DFT results

crystal	symmetry	method	result
GaBiS4	Cmmm, No. 65	SCAN+rVV10	calculated band gap 0.00 eV
Pb3SSe2	P-3m1, No. 164	PET-MAD-S 1.6 (machine-learned potential)	bulk modulus B_0 50 GPa
MgPd5In2	I4/mmm	PET-MAD-S 1.6 (machine-learned potential)	C11 199.1 GPa; C12 39.51 GPa; C13 105.4 GPa; C33 152.9 GPa; C44 59.85 GPa
Sn2HfPbO6	R3, No. 146	LDA	calculated band gap 0.94 eV